First-principles data

Within ωB97M-V/SMD//B3LYP-D4 with 12 explicit outer waters, aqueous-phase [Sc(H3SiO4)2(H2O)4]+ (octahedral, singlet, ligand bound by 2 O, protonated at O ×6; ligand, in any protonation state: silicate) is found to have a total IAO charge of the explicit outer hydration shell of 0.57 e.

Within ωB97M-V/SMD//B3LYP-D4 with 12 explicit outer waters, [Ru(C2O4)(OH)(H2O)3]⁻ in aqueous solution (octahedral, singlet, ligand bound by 2 carboxyl O; ligand, in any protonation state: oxalate) is found to have a total IAO charge of the explicit outer hydration shell of -0.28 e.

Within ωB97M-V/SMD//B3LYP-D4 with 12 explicit outer waters, the neutral complex [Hf(C6H4O2)2(H2O)3] in water (pentagonal bipyramidal, singlet, ligand bound by 4 phenolic O; ligand, in any protonation state: catecholate) is found to have a total IAO charge of the explicit outer hydration shell of 0.07 e.

aqueous [Ga(C5H10NO2S)(H2O)4]²⁺ (octahedral, singlet, ligand bound by 1 amine N and 1 carboxyl O; ligand, in any protonation state: L-methioninate) was studied in ωB97M-V/SMD//B3LYP-D4 with 12 explicit outer waters, where its total IAO charge of the explicit outer hydration shell equals 0.59 e.

Within ωB97M-V/SMD//B3LYP-D4 with 12 explicit outer waters, the neutral complex [ScCl2(OH)(H2O)3] in water (octahedral, spin multiplicity 1) (remark: a species may have a lower form) is found to have a total IAO charge of the explicit outer hydration shell of 0.22 e.

Within ωB97M-V/SMD//B3LYP-D4 with 12 explicit outer waters, [Co(C2O4)2(H2O)2]⁻ in aqueous solution (octahedral, singlet, ligand bound by 4 carboxyl O; ligand, in any protonation state: oxalate) is found to have a total IAO charge of the explicit outer hydration shell of 0.07 e.

Within ωB97M-V/SMD//B3LYP-D4 with 12 explicit outer waters, [Sn(HPO4)(OH)(H2O)]⁻ in aqueous solution (trigonal pyramidal, singlet, ligand bound by 1 phosphoryl O, protonated at phosphoryl O; ligand, in any protonation state: phosphate) is found to have a total IAO charge of the explicit outer hydration shell of -0.38 e.

Within ωB97M-V/SMD//B3LYP-D4 with 12 explicit outer waters, [Hg(C2O4)(OH)(H2O)]⁻ in aqueous solution (seesaw, singlet, ligand bound by 2 carboxyl O; ligand, in any protonation state: oxalate) is found to have a total IAO charge of the explicit outer hydration shell of -0.28 e.

[PtCl(OH)3]2− in water (square-planar geometry, singlet state) was studied in ωB97M-V/SMD//B3LYP-D4 with 12 explicit outer waters, where its total IAO charge of the explicit outer hydration shell equals -0.64 e.

Within ωB97M-V/SMD//B3LYP-D4 with 12 explicit outer waters, [Sn(C2H4NO2)(OH)4]⁻ in aqueous solution (octahedral, singlet, ligand bound by 1 amine N and 1 carboxyl O; ligand, in any protonation state: glycinate) is found to have a total IAO charge of the explicit outer hydration shell of -0.55 e.

Within ωB97M-V/SMD//B3LYP-D4 with 12 explicit outer waters, [Mg(SO4)(OH)(H2O)4]⁻ in aqueous solution (octahedral, singlet, ligand bound by 1 sulfuryl O; ligand, in any protonation state: sulfate) is found to have a total IAO charge of the explicit outer hydration shell of -0.30 e.

aqueous [Zr(C3H3O4)(OH)(H2O)4]²⁺ (pentagonal bipyramidal, singlet, ligand bound by 2 carboxyl O, protonated at carboxyl O; ligand, in any protonation state: malonate) was studied in ωB97M-V/SMD//B3LYP-D4 with 12 explicit outer waters, where its total IAO charge of the explicit outer hydration shell equals 0.72 e.